Calculated properties

Compound; Space group; Case; Method; Remark; Result
3C-silicon carbide; F-43m, cubic; Cu at the Si position, net spin 2 μB at charge -1 and 1 μB at charge -2; r2SCAN + one-dimensional multiphonon theory with HSE06 coupling; "the spin is unsure; from an extrapolated curve; other routes probably dominate; such values missed their lab check badly, and real capture can be far faster"; direct nonradiative multiphonon hole capture cross section at T = 300 K, initial charge state -2 3.4e-23 cm²
wurtzite GaN; P63mc; S on N's site next to a vacancy of Ga, net spin 3 μB at charge +1 and 2 μB at charge 0, in a metastable form at charge 0; HISS + one-dimensional multiphonon theory with HSE06 coupling; "the spin is unsure; such values missed their lab check badly, and real capture can be far faster"; direct nonradiative multiphonon hole capture cross section at T = 300 K, initial charge state 0 6.6e-18 cm²
diamond cubic Si; Fd-3m; Zn on Si's site next to Zn on Si's site, net spin 2 μB at charge 0 and 1 μB at charge -1; HSE06 + one-dimensional multiphonon theory; "the spin is unsure; from an extrapolated curve; other routes probably dominate; such values missed their lab check badly, and real capture can be far faster"; "direct nonradiative multiphonon hole capture cross section at T = 300 K, initial charge state -1 1.8e-16 cm²; direct nonradiative multiphonon hole capture cross section at T = 150 K, initial charge state -1 3.4e-17 cm²; direct nonradiative multiphonon hole capture cross section at T = 450 K, initial charge state -1 5.8e-16 cm²; nonradiative hole capture coefficient at 300 K, direct multiphonon emission, for a centre initially in charge state -1 2.8e-09 cm³/s; local Arrhenius activation energy of the cross-section for capturing a hole at charge -1, near 300 K 0.07 eV"
monoclinic hafnium oxide; -; defect pair of Nb at the Hf position and Si at the Hf position, net spin 0 μB at charge +1 and 1 μB at charge 0; HISS + one-dimensional multiphonon theory with HSE06 coupling; "other routes probably dominate; such values missed their lab check badly, and real capture can be far faster"; σn (direct multiphonon, 300 K, q = +1) 2.2e-16 cm²